First-principles data

A (0001) slab of Ga8Pd6Mg in R-3, #148 (slab thickness = 10.3 Å) was studied in DFT-HSE06, where its computed band gap equals 0.00 eV.

Within DFT-r2SCAN, a (101) slab of BiAu3Mg2 in P4/mmm, #123 (slab thickness = 15.8 Å) is found to have a mean density of states in a window of roughly ±0.2 eV centred on EF of 0.370 states/eV per atom.

Within DFT-PBEsol, WPd2Pt in Fmmm is found to have a mean density of states in a window of roughly ±0.4 eV centred on EF of 0.590 states/eV per atom and a formation energy referenced to the I4/mmm phases of WPd3 and WPt3 of -17.39 meV/atom.

Within MS-B86bl, GaRu6Ge in P-6m2, #187 (remark: doubtful: the average over energy may be far from the value at the Fermi level itself, and can even change the other way) is found to have a mean density of states in a window of roughly ±0.4 eV centred on EF of 1.290 states/eV per atom.

Within rVV10, a 2D form of AgS2 in Fmmm, #69 (thickness of 3 layers) is found to have a cleavage energy Ecl of 0.43 J m-2.

Within PBEsol+SOC, Ru substituting for Ag in Ag2ZnSnS4 in I-42m (1 in 10) is found to have a total spin moment ms of the cell of 2.949 μB, a highest spin moment of any atom of 1.767 μB and a max. abs. orbital moment on a single atom of 0.148 μB.

Co2Sn3 in P63/mmc was studied in DFT-r2SCAN, where its E_f equals 0.10 eV per atom.

Within DFT-PBEsol, a (110) slab of Mo2WTa in P4/mmm, #123 (slab thickness = 6.7 Å) (remark: doubtful) is found to have a mean density of states in a window of roughly ±0.2 eV centred on EF of 1.056 states/eV per atom.

Ga2ZnBa8 in C2/m, #12 was studied in PET-OMat-S (machine-learned potential), where its E_f equals -0.15 eV per atom.

A Ge substitutional on As in B8 aluminium arsenide (1 in every 36 substituted) was studied in DFT (LDA), where its mean density of states in a window of roughly ±0.4 eV centred on EF equals 0.257 states/eV per atom.

GeSiC3 in Cm, #8 was studied in GFN1-xTB (tight binding), where its mean density of states in a window of roughly ±0.4 eV centred on EF equals 0.076 states/eV per atom.

Within DFT-PBEsol, the (100) surface of SrNbO3 in Pnma (8.5 Å film) is found to have a work function of 2.91 eV.

Within r²SCAN+rVV10, the (110) surface of Nb2Co2GaSb in I-42d (4.1 Å film) is found to have a work function of 4.26 eV.

RaPo in Fm-3m, #225 was studied in DFT-r2SCAN, where its reciprocal of the direction-averaged inverse hole effective mass equals 0.345 m_0.

Pb4BaTe4S in Immm, #71 was studied in PET-OMat-S (machine-learned potential), where its E_f equals -0.70 eV per atom.

A 2D form of VMg2I6 in C2/m, #12 (number of layers: 1) was studied in rVV10, where its total magnetic moment per atom equals 0.33 μB per atom.

Ni5Ir2Mn2 in C2/m, #12 was studied in DFT-PBEsol, where its reflectance (589 nm) equals 71.40 %, its refractive index at a wavelength of 589 nm equals 3.170, its imaginary refractive index (589 nm) equals 5.191, its refractive index at a wavelength of 193 nm equals 1.212 and its imaginary refractive index (193 nm) equals 1.909.

Within DFT-PBEsol, a Sc substitutional on Ti in In3Ir2Ti3 in P-62m, #189 (1 in every 9 substituted) is found to have a mean density of states in a window of roughly ±0.4 eV centred on EF of 0.514 states/eV per atom.

Within r²SCAN+rVV10, Bi substituting for Li in LiLa2FeO6 in R-3 (1 in 4) (remark: not the ground state) is found to have a substitution energy E_sub of 3.58 eV.

Sr3SiO in Imma, #74 was studied in vdW-DF, where its E_f equals -1.57 eV per atom.

The (001) surface of Y2GeSb in Cmcm (4.1 Å film) was studied in DFT-HSE06, where its valence band maximum below the vacuum level equals 3.62 eV.

A P substitutional on O (site 1 of 11) in Magnéli phase Ti6O11 (1 in every 22 substituted) was studied in r²SCAN+D3(BJ)-ATM, where its mean density of states in a window of roughly ±0.4 eV centred on EF equals 0.385 states/eV per atom, its degree of spin polarisation around EF equals 39.67 %, its total spin moment ms of the cell equals 2.937 μB and its highest spin moment of any atom equals 0.473 μB.

A (010) slab of TlMgCsTe2 in C2/m, #12 (slab thickness = 9.4 Å) was studied in DFT-r2SCAN, where its valence band maximum below the vacuum level equals 4.45 eV.

Within DFT-PBEsol, a Cr substitutional on W (site 1 of 2) in Ir5W4Mg in P4/mmm, #123 (1 in every 16 substituted) is found to have a degree of spin polarisation around EF of -0.45 % and a highest spin moment of any atom of 0.893 μB.